DFT results

Compound	Symmetry	Case	Functional	Result
Bi3ScS3Te3	Pm	-	r2SCAN+rVV10	mass per unit volume 6.480 g cm⁻³; average distance from each atom to its closest neighbor 2.792 Å; a-axis lattice constant 7.238 Å; lattice parameter b 4.096 Å; lattice parameter c 10.25 Å; conventional unit-cell parameter β 104.0 degrees
Co4P4Se3S	#146	keeping the Rh4P4Se3S lattice	evGW0@PBEsol	theoretical band gap 1.33 eV